| Formula | Space group | System | Theory | Result | observed |
|---|---|---|---|---|---|
| Ta-Nb-Mn compound Ta5Nb5Mn2 | Pmmm | superlattice period 1 + 1 | r²SCAN | theoretical density 12.20 g/cm³; avg. NN distance rNN 2.716 Å; a-axis lattice constant 3.217 Å; b 4.616 Å; unit-cell parameter c 13.55 Å; mean Nb–neighbor distance (14 nearest neighbors) 2.986 Å | - |
| NaAgCdSeS | P3m1 | superlattice period 2 + 2 | r²SCAN | theoretical density 5.145 g/cm³; avg. NN distance rNN 2.685 Å; a-axis lattice constant 4.303 Å; unit-cell parameter c 14.27 Å; mean Se–neighbor distance (7 nearest neighbors) 2.869 Å; mean S–neighbor distance (7 nearest neighbors) 2.792 Å | - |
| Pt2InGaSi2 (platinum indium gallium silicide) | P-4m2 | superlattice period 1 + 1 | r²SCAN | theoretical density 9.855 g/cm³; avg. NN distance rNN 2.543 Å; a-axis lattice constant 4.160 Å; unit-cell parameter c 6.143 Å; mean Ga–neighbor distance (10 nearest neighbors) 2.890 Å; mean In–neighbor distance (10 nearest neighbors) 2.890 Å | - |
| Na2SrSeS | P-3m1 | superlattice period 4 + 4 | HSE | theoretical density 3.101 g/cm³; avg. NN distance rNN 2.873 Å; a-axis lattice constant 4.526 Å; unit-cell parameter c 29.55 Å; mean Se–neighbor distance (7 nearest neighbors) 2.996 Å; mean S–neighbor distance (7 nearest neighbors) 2.927 Å | - |
| Ti-Ta-Re-Mo compound TiTaRe2Mo2 | Imm2 | superlattice period 1 + 1 | r²SCAN | theoretical density 13.27 g/cm³; avg. NN distance rNN 2.734 Å; a-axis lattice constant 5.164 Å; b 5.243 Å; unit-cell parameter c 7.334 Å; mean Re–neighbor distance (6 nearest neighbors) 2.605 Å | - |
| Ti-Ga-Cu-Zn compound Ti4GaCuZn6 | P2/c | superlattice period 2 + 2 | r²SCAN | theoretical density 6.769 g/cm³; avg. NN distance rNN 2.607 Å; a-axis lattice constant 5.003 Å; b 9.961 Å; unit-cell parameter c 8.630 Å; angle between the a and c axes of the conventional cell 125.1 degrees | - |
| Ti2SiGe | Pmc21 | superlattice period 1 + 1 | r²SCAN | theoretical density 5.314 g/cm³; avg. NN distance rNN 2.518 Å; a-axis lattice constant 3.681 Å; b 5.052 Å; unit-cell parameter c 6.602 Å; mean Si–neighbor distance (9 nearest neighbors) 2.609 Å | - |
| AgCu2Br4 (silver copper bromide) | P-42m | - | r²SCAN | theoretical density 4.874 g/cm³; avg. NN distance rNN 2.453 Å; a-axis lattice constant 5.564 Å; unit-cell parameter c 6.103 Å; mean Br–neighbor distance (3 nearest neighbors) 2.498 Å | - |
| FeNiGe2 (iron nickel germanide) | P6/mmm | superlattice period 1 + 1 | GGA-PBEsol | theoretical density 7.796 g/cm³; avg. NN distance rNN 2.438 Å; a-axis lattice constant 4.926 Å; unit-cell parameter c 7.901 Å; mean Fe–neighbor distance (10 nearest neighbors) 2.452 Å; mean Ni–neighbor distance (10 nearest neighbors) 2.451 Å | - |
| 3R-niobium disulphide | - | - | r2SCAN+D3(BJ) | theoretical density 4.474 g/cm³; avg. NN distance rNN 2.472 Å; a-axis lattice constant 3.332 Å; unit-cell parameter c 18.18 Å; mean Nb–neighbor distance (6 nearest neighbors) 2.472 Å | density = 4.4 g/cm³ (rhombohedral, 298 K), a = 3.33, c = 17.81 Å (3R) |
| Cd4S2SeTe | I-4 | - | HSE | theoretical density 5.227 g/cm³; avg. NN distance rNN 2.606 Å; a-axis lattice constant 6.122 Å; unit-cell parameter c 12.21 Å; mean Cd–neighbor distance (4 nearest neighbors) 2.652 Å | - |
| ZrSnO4 (zirconium tin oxide) | Cmmm | superlattice period 1 + 1 | HSE | theoretical density 6.089 g/cm³; avg. NN distance rNN 2.072 Å; a-axis lattice constant 6.787 Å; b 6.854 Å; unit-cell parameter c 3.212 Å; mean Sn–neighbor distance (6 nearest neighbors) 2.073 Å | - |
| La2SeSF2 | P4mm | superlattice period 1 + 1 | HSE | theoretical density 5.985 g/cm³; avg. NN distance rNN 2.729 Å; a-axis lattice constant 4.085 Å; unit-cell parameter c 7.098 Å; mean S–neighbor distance (13 nearest neighbors) 3.250 Å; mean Se–neighbor distance (13 nearest neighbors) 3.261 Å | - |
| BaPt2CuAgAu | Pma2 | superlattice period 2 + 2 | r²SCAN | theoretical density 12.42 g/cm³; avg. NN distance rNN 2.769 Å; a-axis lattice constant 8.690 Å; b 5.690 Å; unit-cell parameter c 9.691 Å; mean Cu–neighbor distance (8 nearest neighbors) 2.710 Å | - |
| Zn-Co-Pd compound ZnCoPd6 | P-3m1 | superlattice period 2 + 2 | GGA-PBEsol | theoretical density 11.32 g/cm³; avg. NN distance rNN 2.678 Å; a-axis lattice constant 5.415 Å; unit-cell parameter c 8.815 Å; mean Zn–neighbor distance (12 nearest neighbors) 2.706 Å; mean Co–neighbor distance (12 nearest neighbors) 2.693 Å | - |
| HfRh2As2 (hafnium rhodium arsenide) | P-3m1 | - | r²SCAN | theoretical density 10.35 g/cm³; avg. NN distance rNN 2.482 Å; a-axis lattice constant 4.030 Å; unit-cell parameter c 6.093 Å; mean As–neighbor distance (7 nearest neighbors) 2.571 Å | - |
| Mg-Co-Rh-Ga compound Mg2CoRhGa3 | P2/m | superlattice period 2 + 2 | r²SCAN | theoretical density 6.274 g/cm³; avg. NN distance rNN 2.492 Å; b 3.749 Å; unit-cell parameter c 9.284 Å; mean Co–neighbor distance (10 nearest neighbors) 2.589 Å; mean Rh–neighbor distance (10 nearest neighbors) 2.675 Å | - |
| Ca2Co2SnSi | P21/m | 2 + 2 superlattice | GGA-PBEsol | theoretical density 4.865 g/cm³; avg. NN distance rNN 2.527 Å; a-axis lattice constant 7.133 Å; b 4.033 Å; unit-cell parameter c 8.181 Å; angle between the a and c axes of the conventional cell 90.13 degrees | - |
| Ta-Nb-Fe-Pt compound Ta2Nb2FePt | Cmme | superlattice period 1 + 1 | r²SCAN | theoretical density 13.33 g/cm³; avg. NN distance rNN 2.615 Å; a-axis lattice constant 8.624 Å; b 8.935 Å; unit-cell parameter c 5.163 Å; mean Fe–neighbor distance (10 nearest neighbors) 2.622 Å | - |
| Pd-Au-Sn compound PdAuSn8 | C222 | superlattice period 1 + 1 | r²SCAN | theoretical density 8.385 g/cm³; avg. NN distance rNN 2.816 Å; a-axis lattice constant 6.499 Å; b 11.69 Å; unit-cell parameter c 6.533 Å; mean Au–neighbor distance (8 nearest neighbors) 2.896 Å | - |
| ZrTaV2GeSi | P4mm | superlattice period 1 + 1 | r²SCAN | theoretical density 8.387 g/cm³; avg. NN distance rNN 2.592 Å; a-axis lattice constant 3.625 Å; unit-cell parameter c 7.155 Å; mean Ta–neighbor distance (5 nearest neighbors) 2.698 Å; mean Zr–neighbor distance (5 nearest neighbors) 2.698 Å | - |
| Mg2Zn2S2SeTe | Pm | 2 + 2 superlattice | HSE | theoretical density 3.833 g/cm³; avg. NN distance rNN 2.449 Å; a-axis lattice constant 8.239 Å; b 4.105 Å; unit-cell parameter c 11.53 Å; angle between the a and c axes of the conventional cell 90.08 degrees | - |
| Hf-Zr-Ir-Ni compound HfZrIr3Ni3 | Pmm2 | superlattice period 1 + 1 | r²SCAN | theoretical density 14.93 g/cm³; avg. NN distance rNN 2.693 Å; a-axis lattice constant 3.860 Å; b 3.879 Å; unit-cell parameter c 7.593 Å; mean Hf–neighbor distance (12 nearest neighbors) 2.711 Å | - |
| Mn2C | I4/mcm | - | GGA-PBEsol | theoretical density 8.141 g/cm³; avg. NN distance rNN 2.068 Å; a-axis lattice constant 4.727 Å; unit-cell parameter c 4.451 Å; mean C–neighbor distance (10 nearest neighbors) 2.100 Å | - |
| K4Sn2Ge2As2SbP | Pm | superlattice period 2 + 2 | r²SCAN | theoretical density 3.853 g/cm³; avg. NN distance rNN 2.861 Å; a-axis lattice constant 7.034 Å; b 4.074 Å; unit-cell parameter c 25.32 Å; angle between the a and c axes of the conventional cell 90.13 degrees | - |
| Mg2SnGeO6 | C2/m | superlattice period 1 + 1 | r²SCAN | theoretical density 5.585 g/cm³; avg. NN distance rNN 1.980 Å; a-axis lattice constant 9.556 Å; b 2.908 Å; unit-cell parameter c 7.209 Å; angle between the a and c axes of the conventional cell 94.12 degrees | - |
| Ta-V-Pd compound Ta5VPd2 | P-4m2 | - | r²SCAN | theoretical density 14.44 g/cm³; avg. NN distance rNN 2.626 Å; a-axis lattice constant 5.143 Å; unit-cell parameter c 5.079 Å; mean Pd–neighbor distance (12 nearest neighbors) 2.863 Å | - |
| In2BPBi2 | I-4m2 | - | r²SCAN | theoretical density 6.818 g/cm³; avg. NN distance rNN 2.525 Å; a-axis lattice constant 4.216 Å; unit-cell parameter c 18.90 Å; mean B–neighbor distance (4 nearest neighbors) 2.476 Å | - |
| Ti2HfTaC2N2 | C2/m | superlattice period 2 + 2 | r²SCAN | theoretical density 9.874 g/cm³; avg. NN distance rNN 2.171 Å; a-axis lattice constant 10.30 Å; b 3.115 Å; unit-cell parameter c 10.80 Å; angle between the a and c axes of the conventional cell 100.1 degrees | - |
| SnGeS2 | P21/c | superlattice period 2 + 2 | r2SCAN+rVV10 | theoretical density 4.644 g/cm³; avg. NN distance rNN 2.477 Å; a-axis lattice constant 7.548 Å; b 4.452 Å; unit-cell parameter c 10.88 Å; angle between the a and c axes of the conventional cell 90.92 degrees | - |
| Ta-Nb-V compound Ta2Nb5V5 | P2/c | superlattice period 2 + 2 | r²SCAN | theoretical density 9.281 g/cm³; avg. NN distance rNN 2.626 Å; a-axis lattice constant 5.529 Å; b 8.949 Å; unit-cell parameter c 7.819 Å; angle between the a and c axes of the conventional cell 90.76 degrees | - |
| Hf-Mn-Fe-Ir compound Hf4MnFeIr2 | P4/nmm | superlattice period 2 + 2 | GGA-PBEsol | theoretical density 15.61 g/cm³; avg. NN distance rNN 2.751 Å; a-axis lattice constant 4.493 Å; unit-cell parameter c 12.74 Å; mean Fe–neighbor distance (8 nearest neighbors) 2.754 Å; mean Mn–neighbor distance (8 nearest neighbors) 2.754 Å | - |